Computed values

Formula, Symmetry, Case, Functional, Remark, Weakest principal silicon-29 hyperfine coupling [MHz], Median-magnitude eigenvalue of A(²⁹Si) [MHz], ²⁹Si A-tensor eigenvalue of greatest magnitude [MHz]
diamond cubic Si, Fd-3m, "Ag on Si's site, charge +1, spin 1, about Cs symmetry, nucleus: Si with 4 Si at 2.35 to 2.36 Å, 3.75 Å from the atom with the most spin, mean of 2 alike", HSE06 hybrid DFT, the ground state is unsure; the isotropic part lacks core polarization, -6.90, -7.15, -14.4
4H-SiC, P63mc, "interstitial Mo, 4H polytype, charge +2, spin 1, about Cs symmetry, nucleus: Si with 4 C at 1.76 to 2.04 Å and 1 Mo at 2.24 Å, 2.24 Å from the atom with the most spin, mean of 2 alike", HSE06 hybrid DFT, the ground state is unsure; the isotropic part lacks core polarization, 14.3, 15.8, 18.2